Computed values

Task: estimate the GW (G₀W₀@r2SCAN) result for BiPSe3 in P2_1/m, No. 11 (at the lattice parameters of BiAsSe3).
Answer: computed E_gap 0.7 eV

Q: What does r²SCAN give for YScSe in P4/nmm, No. 129?
A: The density of states within about 0.2 eV of the Fermi energy is 0.762 states/eV per atom, the polycrystalline shear modulus in the Voigt-Reuss-Hill approximation is 49.75 GPa, the Hill Young's modulus E_H is 122.7 GPa, the single-crystal elastic constant C11 is 129.5 GPa, the single-crystal elastic constant C12 is 64.36 GPa and the single-crystal elastic constant C13 is 40.69 GPa.

Q: What does rMS-RPBEl give for CdAl2C in P6_3/mmc, No. 194?
A: The cell volume per atom is 15 Å^3/atom.

Task: estimate the GGA-PBEsol result for Fe2PtNi5 in Cmmm, No. 65 ((001) biaxial strain, ε = +1.5%).
Answer: d_max from Ni to its first coordination shell 2.667 Å and strain perpendicular to the (001) plane -1.802 %